DFT results

## alpha-quartz silica (space group P3_221), oxygen vacancy neighboring a substitutional zirconium impurity at the silicon site (V_O–Zr_Si), total magnetization (μB): 0 for q = +2, 1 for q = +1, metastable minimum for q = +2
r2SCAN results
remark: one charge is never the lowest (negative U); such values missed their lab check
relaxation energy (charge +2, from the geometry of charge +1): 3.35 eV
relaxation energy (charge +1, from the geometry of charge +2): 1.56 eV

## aluminum nitride, aluminum vacancy neighboring a substitutional zinc impurity at the aluminum site (V_Al–Zn_Al), total magnetization (μB): 2 for q = -2, 1 for q = -3, metastable minimum for q = -3
HISS results
remark: the pair isn't bound at some charges; such values missed their lab check
relaxation energy (charge -2, from the geometry of charge -3): 0.86 eV
Huang Rhys factor (charge -2, from the geometry of charge -3): 12
effective phonon energy (charge -2, along the -2/-3 configuration coordinate): 63 meV
relaxation energy (charge -3, from the geometry of charge -2): 0.90 eV
Huang Rhys factor (charge -3, from the geometry of charge -2): 12
effective phonon energy (charge -3, along the -2/-3 configuration coordinate): 68 meV

## BN (space group F-43m), Fe on B's site, net spin 0 μB at charge +1 and 1 μB at charge 0, in a metastable form at charge 0
HISS results
remark: a lower electronic state was found; such values missed their lab check
relaxation energy (charge +1, from the geometry of charge 0): 0.64 eV
Huang Rhys factor (charge +1, from the geometry of charge 0): 7.6
effective phonon energy (charge +1, along the +1/0 configuration coordinate): 72 meV
relaxation energy (charge 0, from the geometry of charge +1): 0.66 eV
Huang Rhys factor (charge 0, from the geometry of charge +1): 7.7
effective phonon energy (charge 0, along the +1/0 configuration coordinate): 75 meV

## beta-silicon nitride, nitrogen vacancy neighboring a substitutional boron impurity at the silicon site (V_N–B_Si), 3-fold Si-coordinated N site, mean distance 1.73 Å, total magnetic moment 1 μB for q = +1 and 0 μB for q = 0
HISS results
remark: one charge is never the lowest (negative U); such values missed their lab check
relaxation energy (charge +1, from the geometry of charge 0): 1.58 eV
Huang Rhys factor (charge +1, from the geometry of charge 0): 40
effective phonon energy (charge +1, along the +1/0 configuration coordinate): 36 meV
relaxation energy (charge 0, from the geometry of charge +1): 1.85 eV
Huang Rhys factor (charge 0, from the geometry of charge +1): 36
effective phonon energy (charge 0, along the +1/0 configuration coordinate): 47 meV

## HfZrO4 (space group Pc), C on O's site next to interstitial H, on the O site with 2 Hf + 2 Zr neighbours at a mean 2.19 Å, net spin 1 μB at charge -2 and 0 μB at charge -3, in a metastable form at charge -2
DD-r2SCAN results
remark: one charge is never the lowest (negative U); such values missed their lab check
relaxation energy (charge -2, from the geometry of charge -3): 0.98 eV
Huang Rhys factor (charge -2, from the geometry of charge -3): 25
effective phonon energy (charge -2, along the -2/-3 configuration coordinate): 32 meV
relaxation energy (charge -3, from the geometry of charge -2): 1.01 eV
Huang Rhys factor (charge -3, from the geometry of charge -2): 25
effective phonon energy (charge -3, along the -2/-3 configuration coordinate): 33 meV

## cubic indium oxide, substitutional carbon impurity at the oxygen site (C_O), total magnetization (μB): 1 for q = +5, 0 for q = +4, metastable minimum for q = +4
HSE06 results
remark: it has rearranged away from the named sites; one charge is never the lowest (negative U); the same atoms are lower as another defect; an unsure charge correction; such values missed their lab check
relaxation energy (charge +5, from the geometry of charge +4): 0.79 eV
Huang Rhys factor (charge +5, from the geometry of charge +4): 57
effective phonon energy (charge +5, along the +5/+4 configuration coordinate): 11 meV
effective phonon energy (charge +4, along the +5/+4 configuration coordinate): 14 meV

## monoclinic hafnium oxide, hydrogen interstitial neighboring a substitutional tin impurity at the hafnium site (H_i–Sn_Hf), total magnetization (μB): 0 for q = -1, 1 for q = -2, metastable minimum for q = -1
r2SCAN results
remark: one charge is never the lowest (negative U); the pair isn't bound at some charges; from an extrapolated curve; such values missed their lab check
relaxation energy (charge -2, from the geometry of charge -1): 0.95 eV
Huang Rhys factor (charge -2, from the geometry of charge -1): 22

## m-zirconia, carbon interstitial (C_i), total magnetization (μB): 0 for q = +4, 1 for q = +3, metastable minimum for q = +3
HSE06 results
remark: one charge is never the lowest (negative U); such values missed their lab check
relaxation energy (charge +4, from the geometry of charge +3): 2.09 eV
Huang Rhys factor (charge +4, from the geometry of charge +3): 39
effective phonon energy (charge +4, along the +4/+3 configuration coordinate): 51 meV
relaxation energy (charge +3, from the geometry of charge +4): 1.47 eV
Huang Rhys factor (charge +3, from the geometry of charge +4): 26
effective phonon energy (charge +3, along the +4/+3 configuration coordinate): 52 meV

## diamond cubic Si (space group Fd-3m), As on Si's site next to interstitial Si, net spin 0 μB at charge +3 and 1 μB at charge +2
HISS results
remark: one charge is never the lowest (negative U); the pair isn't bound at some charges; such values missed their lab check
relaxation energy (charge +3, from the geometry of charge +2): 0.39 eV
Huang Rhys factor (charge +3, from the geometry of charge +2): 19
effective phonon energy (charge +3, along the +3/+2 configuration coordinate): 20 meV
relaxation energy (charge +2, from the geometry of charge +3): 0.28 eV
Huang Rhys factor (charge +2, from the geometry of charge +3): 13
effective phonon energy (charge +2, along the +3/+2 configuration coordinate): 22 meV

## 4H-silicon carbide, carbon vacancy neighboring a substitutional germanium impurity at the silicon site (V_C–Ge_Si), at the h site of Si and the k site of C, spin moment 0 μB in charge state +2 and 1 μB in charge state +1
HSE06 results
remark: such values missed their lab check
relaxation energy (charge +2, from the geometry of charge +1): 0.61 eV
Huang Rhys factor (charge +2, from the geometry of charge +1): 15
effective phonon energy (charge +2, along the +2/+1 configuration coordinate): 36 meV
relaxation energy (charge +1, from the geometry of charge +2): 0.51 eV
Huang Rhys factor (charge +1, from the geometry of charge +2): 13
effective phonon energy (charge +1, along the +2/+1 configuration coordinate): 35 meV

## β-Ga2O3 (space group C2/m), Au on Ga's site, on the Ga site with 6 O neighbours at a mean 2.00 Å, net spin 1 μB at charge +1 and 0 μB at charge 0
HISS results
remark: such values missed their lab check
relaxation energy (charge +1, from the geometry of charge 0): 1.21 eV
Huang Rhys factor (charge +1, from the geometry of charge 0): 26
effective phonon energy (charge +1, along the +1/0 configuration coordinate): 40 meV
relaxation energy (charge 0, from the geometry of charge +1): 1.36 eV
Huang Rhys factor (charge 0, from the geometry of charge +1): 34
effective phonon energy (charge 0, along the +1/0 configuration coordinate): 36 meV

## α-alumina, tantalum interstitial (Ta_i), total magnetization (μB): 2 for q = -1, 1 for q = -2, metastable minimum for q = -1
HSE06 results
remark: one charge is never the lowest (negative U); such values missed their lab check
relaxation energy (charge -1, from the geometry of charge -2): 1.20 eV
Huang Rhys factor (charge -1, from the geometry of charge -2): 23
effective phonon energy (charge -1, along the -1/-2 configuration coordinate): 42 meV
relaxation energy (charge -2, from the geometry of charge -1): 1.17 eV
Huang Rhys factor (charge -2, from the geometry of charge -1): 23
effective phonon energy (charge -2, along the -1/-2 configuration coordinate): 41 meV

## cubic scandium oxide (space group Ia-3), substitutional magnesium impurity at the scandium site (Mg_Sc), 6-fold O-coordinated Sc site, mean distance 2.12 Å, total magnetic moment 2 μB for q = +1 and 1 μB for q = 0
HSE06 results
remark: the same atoms are lower as another defect; from an extrapolated curve; such values missed their lab check
relaxation energy (charge +1, from the geometry of charge 0): 0.95 eV
Huang Rhys factor (charge +1, from the geometry of charge 0): 20

## monoclinic IGZO (space group P2/m), oxygen interstitial neighboring a substitutional aluminum impurity at the gallium site (O_i–Al_Ga), ordered-cation model, N↑ − N↓ equivalent to 0 μB at q = +2 and 1 μB at q = +1
HISS results
remark: from an extrapolated curve; such values missed their lab check
relaxation energy (charge +2, from the geometry of charge +1): 3.07 eV
relaxation energy (charge +1, from the geometry of charge +2): 5.03 eV

## tetragonal SrTiO3 (space group I4/mcm), Ru on Ti's site, net spin 3 μB at charge +1 and 2 μB at charge 0
HSE06 results
remark: depends on the cell's size; may include a distortion of the host itself; such values missed their lab check
relaxation energy (charge +1, from the geometry of charge 0): 0.88 eV
Huang Rhys factor (charge +1, from the geometry of charge 0): 15
effective phonon energy (charge +1, along the +1/0 configuration coordinate): 47 meV
relaxation energy (charge 0, from the geometry of charge +1): 0.89 eV
Huang Rhys factor (charge 0, from the geometry of charge +1): 15
effective phonon energy (charge 0, along the +1/0 configuration coordinate): 50 meV

## diamond (carbon), substitutional tungsten dopant (W_C), N↑ − N↓ equivalent to 2 μB at q = 0 and 1 μB at q = -1
r2SCAN results
remark: such values missed their lab check
relaxation energy (charge 0, from the geometry of charge -1): 0.03 eV
Huang Rhys factor (charge 0, from the geometry of charge -1): 0.34
effective phonon energy (charge 0, along the 0/-1 configuration coordinate): 84 meV
relaxation energy (charge -1, from the geometry of charge 0): 0.03 eV
Huang Rhys factor (charge -1, from the geometry of charge 0): 0.34
effective phonon energy (charge -1, along the 0/-1 configuration coordinate): 84 meV

## rutile SnO2 (space group P42/mnm), S on O's site, net spin 1 μB at charge +1 and 0 μB at charge 0
r2SCAN results
remark: one charge is never the lowest (negative U); from an extrapolated curve; such values missed their lab check
relaxation energy (charge +1, from the geometry of charge 0): 0.66 eV
Huang Rhys factor (charge +1, from the geometry of charge 0): 21

## 2H-tungsten disulfide, tungsten vacancy (V_W), N↑ − N↓ equivalent to 0 μB at q = 0 and 1 μB at q = -1
r2SCAN results
remark: such values missed their lab check
relaxation energy (charge 0, from the geometry of charge -1): 0.06 eV
Huang Rhys factor (charge 0, from the geometry of charge -1): 3.6
effective phonon energy (charge 0, along the 0/-1 configuration coordinate): 16 meV
relaxation energy (charge -1, from the geometry of charge 0): 0.06 eV
Huang Rhys factor (charge -1, from the geometry of charge 0): 3.7
effective phonon energy (charge -1, along the 0/-1 configuration coordinate): 17 meV

## magnesium oxide, substitutional rhodium impurity at the magnesium site (Rh_Mg), N↑ − N↓ equivalent to 1 μB at q = +2 and 0 μB at q = +1
DD-r2SCAN results
remark: such values missed their lab check
relaxation energy (charge +2, from the geometry of charge +1): 1.10 eV
Huang Rhys factor (charge +2, from the geometry of charge +1): 14
effective phonon energy (charge +2, along the +2/+1 configuration coordinate): 77 meV
relaxation energy (charge +1, from the geometry of charge +2): 1.14 eV
Huang Rhys factor (charge +1, from the geometry of charge +2): 14
effective phonon energy (charge +1, along the +2/+1 configuration coordinate): 76 meV

## tetragonal GeSi3 (space group P-4m2), substitutional cerium impurity at the silicon site (Ce_Si), ordered alloy, 2g site coordinated by 2 Si and 2 Ge, mean distance 2.38 Å
HSE06 results
remark: a charge may not be stable; unreliable, as a larger cell changes the relaxation energy greatly; this method missed its lab check on levels
relaxation energy (electron capture at charge +1): 0.19 eV
mean phonon energy (electron capture at charge +1): 18 meV

## hexagonal lanthanum oxide (space group P-3m1), substitutional carbon impurity at the oxygen site (C_O), total magnetization (μB): 0 for q = +4, 1 for q = +3, metastable minimum for q = +3
HISS results
remark: it has rearranged away from the named sites; one charge is never the lowest (negative U); such values missed their lab check
relaxation energy (charge +4, from the geometry of charge +3): 1.65 eV
Huang Rhys factor (charge +4, from the geometry of charge +3): 50
effective phonon energy (charge +4, along the +4/+3 configuration coordinate): 30 meV
relaxation energy (charge +3, from the geometry of charge +4): 1.33 eV
Huang Rhys factor (charge +3, from the geometry of charge +4): 39
effective phonon energy (charge +3, along the +4/+3 configuration coordinate): 30 meV